Computed values

At the r²SCAN level, HfTi2 (space group P6/mmm) shows a computed band gap of 0.00 eV. At the HSE level, CsPbInF6 (space group Imma) shows a computed band gap of 5.07 eV. According to r²SCAN, Ca2Ni12As7 (space group P-6) has a computed band gap of 0.00 eV. At the HSE level, K3CrBr6 (space group P21/c) shows a computed band gap of 3.29 eV.